Simulation summary

We ran bond-order (force field) on tetragonal Cd2SeTe [P-4m2, No. 115] (-1.6% biaxial strain parallel to (001)) and found that its volume is 30.2 Å³ per atom.
When zinc-blende niobium mononitride is calculated with revPBE, the density of states within about 0.2 eV of the Fermi level is 0.673 states/eV per atom.